Compound; System; Method; Remark; Diffusion activation energy [eV]
additional Br atom in a-Ru₅₀Ta₅₀; in one cell, at the highest saddle of the easiest endless path, with nearby atoms Ru 2.36, Ru 2.42, Ta 2.54, Ta 2.54, Ta 2.61, Ta 2.64 Å away, without zero-point energy; DFT-r2SCAN; "not checked against measurements; a site's energy may be too low, if the glass itself settled; for H in metallic glasses such barriers are mostly above the measured ones; a learned potential made the glass"; 3.08
additional N atom in a-Mo₂C; not ZPE-corrected, mean across cells; RPBE on rescaled r²SCAN geometries; "not checked against measurements; a saddle's energy may be too low, if the glass itself settled; a most stable site has a host atom moved to another place, and a lower one may have been missed; a cell of the glass isn't fully settled; the settled glass's own saddles weren't calculated, which makes the barrier unsure; for H in metallic glasses such barriers are mostly above the measured ones; a learned potential made the glass"; 2.26
additional Br atom in a-Ti₃₇Al₂₇C₃₆; not ZPE-corrected, mean across cells; RPBE on rescaled r²SCAN geometries; "not checked against measurements; a most stable site has a host atom moved to another place, and a lower one may have been missed; a site's energy may be too low, if the glass itself settled; the chain of hops may not join up in DFT; the glass itself settled at a site, which makes this unsure; for H in metallic glasses such barriers are mostly above the measured ones; a learned potential made the glass"; 3.08